Calculated properties

Ti3Ge [Cmcm] was studied in r²SCAN, where its near-Fermi-level density of states (DOS, window half-width ≈ 0.2 eV) equals 0.743 states/eV per atom.

TaTi4CN4 [P3m1] was studied in HSE, where its near-Fermi-level density of states (DOS, window half-width ≈ 0.2 eV) equals 0.227 states/eV per atom, its spin polarization around the Fermi energy equals 28.55 % and its maximum local spin moment equals 0.613 μB.